Computed values

At the B3LYP-D4/C-PCM level, the third transition state in the aqueous oxidation of the Si-Si bond of Si(OH)3-SiH2OH (a cluster model of silicon) by HO2⁻ (3 further explicit waters, etchant at 1 mol/L, multistep oxidation; at this point: Si-O forms, Si-Si breaks, O-O breaks and H transfer) shows an internuclear distance of the scissile Si–Si bond to the leaving group of 2.446 Å and an imag. freq. (abs. value) of 391 cm^-1.
At the HSE06 on r2SCAN geometries level, an O atom (bonded to 3 In; 2.71 Å from the defect) at interstitial H (charge -1; as a hydroxyl; nearest metals In at 2.7 Å, In at 2.7 Å, In at 2.8 Å, In at 3.0 Å and In at 3.1 Å) in In2O3 in the amorphous phase (remark: such values missed their lab check; a learned potential made the glass; it may ionize in a larger cell; metals trap two of the electrons, and in HSE06 such forms are almost never as stable as charge +1) shows an oxygen-17 quadrupolar coupling C_Q of 4.74 MHz.
According to r2SCAN, N on O's site next to a vacancy of In in InGaZnO4 in P2/m (Ga and Zn ordered in rows, charge +2, C1 symmetry, local vibrational mode: the 3rd highest of 3) has a fraction of the mode's kinetic energy on one O atom 1.26 Å from the defect N atom of 0.43, a fraction of the mode's kinetic energy on one O atom 1.27 Å from the defect N atom of 0.41 and a mode kinetic energy fraction on the defect N of 0.16.
At the r2SCAN level, an O atom (neighbours Ga at 1.85 Å (which has 4 O), Ga at 1.89 Å (4 O), Ga at 1.96 Å (5 O); 3.46 Å from the defect) at an O vacancy holding one H (charge 0; as H on metal; the missing O was bonded to 3 Ga; nearest metals Ga at 1.6 Å, Ga at 2.0 Å, Ga at 2.1 Å, Ga at 3.3 Å and Ga at 3.4 Å) in Ga2O3 in the amorphous phase (remark: not checked against measurements; a learned potential made the glass; this form is never the stable one in HSE06) shows a ¹⁷O a_iso of -57.6 MHz, a smallest-magnitude principal value of the ¹⁷O hyperfine tensor of -50.1 MHz, an intermediate-magnitude principal value of the ¹⁷O hyperfine tensor of -50.3 MHz and an oxygen-17 principal hyperfine parameter A of largest magnitude of -72.5 MHz.
At the r2SCAN+rVV10//rev-vdW-DF2 level, the reaction TiI4* → TiI3* + I* on Si-terminated C49-TiSi2(021) (axes a < c < b) (remark: the same calculation in rev-vdW-DF2 missed its lab check; the saddle has no imaginary mode on a rigid slab; the surface itself rearranges; it probably has a faster way to split) shows a saddle-point energy with respect to the gaseous reactant of -1.99 eV.
According to ωB97M-V/C-PCM//B3LYP-D4, water-induced Si–Si bond scission in the Si(SiH3)3-SiH3 cluster model of silicon in aqueous solution (3 further explicit waters, in pure water, an alternative to the lowest path found, direct path with no adduct) (remark: this method missed its lab check) has a maximum Gibbs energy rise from the reactants or any minimum to a later transition state at 25 °C of 171.0 kJ/mol.
According to rev-vdW-DF2, one O atom filling a single Ni vacancy 1.7 Å beneath the Ni/Si-terminated (111) facet of NiSi (axes b < a < c, O relaxes off the site) (remark: this method missed its lab check on pure metals; metastable, as the impurity lies lower away from the site) has an O-for-Ni replacement energy (reservoirs: gaseous H2O minus H2, ferromagnetic bulk Ni) of 0.90 eV.
According to r2SCAN, C_{O}-H_{i} in monoclinic HfO2 (charge +3, at a 3-fold site of O, C1 symmetry, local vibrational mode: the highest of 5, mainly a stretch of C-H) has a mode kinetic energy fraction on the defect H of 0.93 and a mode kinetic energy fraction on the defect C of 0.07.
According to rev-vdW-DF2//r2SCAN+rVV10, the reaction SiH3* + H* → SiH2* + H2(g) (elimination from an adsorbed fragment; the group's H leaves with the other site's H, and its Si atom bonds to that site) at two neighbouring atoms of a step's edge (C-SiH3 and C-H) on otherwise hydrogen-terminated 4H-SiC(0001) surface with steps one bilayer high (2.62 nm² cell) (remark: not checked against measurements) has an energy barrier measured from the start of the path of 3.29 eV and a reverse barrier height with respect to the products in their adsorbed state of 1.05 eV.
At the CCSD(T)//ωB97X-D3(BJ) level, InI⁻ formation by electron attachment to gas-phase InBrI with loss of a neutral bromine atom (remark: not checked against measurements) shows a thermodynamic threshold energy at 0 K of 0.79 eV.
At the r2SCAN level, an O atom (bonded to 2 In, 1 Ga and 1 Zn; to 2 In and 1 Ga without the defect; 2.63 Å from the defect) at an O vacancy holding one H (charge +1; as H on metal; the missing O was bonded to 1 In, 1 Ga and 1 Zn; nearest metals Ga at 2.0 Å, Zn at 2.0 Å, In at 2.2 Å, In at 3.2 Å and In at 3.3 Å) in amorphous oxide with a metal composition of In:Ga:Zn = 4:2:3 (remark: not checked against measurements; a learned potential made the glass; includes a lasting rearrangement of the glass; without the cell's charged background, about 0.2 eV higher per unit of positive charge; with the core hole its sign may differ) shows an O 1s XPS binding energy shift (initial-state approximation) referenced to the mean of all O sites in the defect-free film of -0.13 eV and an O 1s binding energy shift without final-state effects, relative to the same atom in the absence of the defect of 0.09 eV.
At the LC-ωPBE level, a near-interface N dangling bond with mixed back bonds (two Si, one Ga) for Si3N4 on polar-oriented GaN (1.1 Å into the amorphous Si3N4 from interface 1, the Ga face, (0001), of GaN against Si3N4, total charge 0, reaction: N• + H2 → N-H + H) (remark: one path at one site in one model; the released atom ends up bonded, not free; an end point may not be fully relaxed; more than one step, with one saddle converged; not checked against measurements) shows a forward reaction barrier of 0.17 eV.
At the r2SCAN level, H bound to the Ti vacancy in TiAl in P4/mmm, No. 123 (H next to 3 Ti and 2 Al) (remark: run without spin, though r2SCAN would give the crystal moments) shows a d_min(H-Ti) of 1.93 Å, a d_min(H-Al) of 1.96 Å, a shortest distance from H to the ideal lattice position of a remaining Al atom of 1.89 Å and an off-centre distance of H from the nearest Ti vacancy site of 2.0 Å.
According to LAK on r2SCAN geometries, a Zn atom (bonded to 4 O at 1.91 to 2.02 Å) in amorphous oxide with a metal composition of In:Ga:Zn = 2:1:3 (defect-free, quenched sample 2) (remark: such values missed their lab check; a learned potential made the glass; the sign means little, as η is near 1) has a ⁶⁷Zn quadrupole coupling C_Q (eQV_zz/h) of -12.9 MHz.
At the ωB97X-D3(BJ) level, gaseous WHF5⁺ (doublet, rearranged, cation of: pentafluorohydridotungsten) shows a stockholder (Hirshfeld) charge on W of 1.11 e, a stockholder (Hirshfeld) charge on H of 0.31 e, a minimum Hirshfeld charge on a single F atom of -0.12 e, a maximum F partial atomic charge (Hirshfeld) of -0.04 e, a Hirshfeld spin population ρ_spin(W) of 0.79 and a Hirshfeld spin population ρ_spin(H) of 0.00.
At the rev-vdW-DF2 level, the reaction Ru(acac)2(CO)2* + H* → Ru(acac)(CO)2* + Hacac* on Ru(0001) precovered with 5.0 H per nm² (1.59 nm² cell, Hacac: acetylacetone (enol), acac: acetylacetonate) (remark: this method missed its lab check on clean surfaces' barriers; the search may have missed a lower arrangement of the layer; only an estimate, as no saddle converged; the clean surface's cell may differ in width; the clean surface's value is doubtful) shows a change in transition-state energy from the clean surface, with both energies relative to the gas of 0.47 eV.
According to ωB97M-V//PBE0-D3(BJ), the gas-phase reaction SbCl2(OMe) → SbCl2 + OMe (remark: not checked against measurements) has a BDE_298 of 298.0 kJ/mol, a reaction free energy at 298 K and 1 bar of 248 kJ/mol, a reaction free energy at 500 K and 1 bar of 213 kJ/mol and a reaction free energy at 700 K and 1 bar of 179 kJ/mol.
According to HSE06-D3(BJ)//r2SCAN+rVV10, the reaction O-H* + MoO2Br2 → O-MoOBr2(OH)* on methylated amorphous SiO2 with 2.8 Si-CH3/nm² and 1.4 OH/nm² (model of SiOCH) (1.45 nm² cell) (remark: r2SCAN+rVV10 missed its lab check on barriers; one patch of a glass that a learned potential made; the slab may have a lower form) has an activation barrier relative to the adsorbed state of 1.25 eV and a TS energy relative to separated reactants of 0.30 eV.
At the B2GP-PLYP-D3(BJ)//ωB97X-D3(BJ) level, BCl2(AsH3)⁻ formation by electron attachment to gas-phase BCl3(AsH3) with loss of a neutral chlorine atom (remark: not checked against measurements) shows a thermodynamic threshold energy at 0 K of 3.49 eV.
According to HSE06 on r2SCAN geometries, an O atom (bonded to 3 In and 1 Zn; to 2 In and 1 Zn without the defect; 3.86 Å from the defect) at an O vacancy (charge 0; the missing O was bonded to 2 In and 1 Zn; nearest metals In at 1.7 Å, Zn at 1.7 Å, In at 1.8 Å, Zn at 3.4 Å and Zn at 3.5 Å) in amorphous In-Zn-O with In:Zn = 1:1 (remark: such values missed their lab check; a learned potential made the glass) has an oxygen-17 quadrupolar coupling C_Q of 4.20 MHz.
According to HSE06-D3//r2SCAN+rVV10, SiMe3(NEt2) adsorbed on hydroxylated α-Al2O3(0001), with 15.3 bridging OH per nm² (coverage 0.73 per nm², intact) (remark: not checked against measurements) has an adsorption energy (negative if bound) of -0.89 eV.
According to HSE06 on r2SCAN+rVV10 geometries, a free-standing (110) film of 5 cation layers cut from cubic (Fm-3m) ZrO2 (bare, held to its symmetry) (remark: not checked against measurements; keeps its phase only while its symmetry is held; the k-mesh can miss a band edge) has a bulk-referenced electron affinity (average of the two surfaces) of 1.28 eV.
According to r2SCAN+rVV10//rev-vdW-DF2, Al(CH3)3Cl(ads) on Al3Ti(110) with Al termination (remark: the same calculation in rev-vdW-DF2 missed its lab check) has an E_f (vs. Al(s), CH4(g), HCl(g), H2(g)) of -0.05 eV.
According to transition-state theory on r2SCAN+rVV10, the reaction N-H* + Mo(NtBu)2(NMe2)2 → N-Mo(NtBu)(NHtBu)(NMe2)2* (Mo(NtBu)2(NMe2)2 = bis(tert-butylimido)bis(dimethylamido)molybdenum) on AlN(0001) with every outermost Al atom capped, 75% by NH2 and 25% by NH3 (1.00 nm² cell, gas at 10 Pa) (remark: this method missed its lab check on sticking probabilities; a lower path may exist; crowded by its periodic images; the polar slab has an unscreened field; the saddle may be that of another motion; with estimated vibrations) has a log10 of the prefactor of the reaction from the adsorbed state in s⁻¹ at 250 °C of 8.9 and a log10 of the forward rate constant from the adsorbed state (s⁻¹) at 250 °C of -10.4.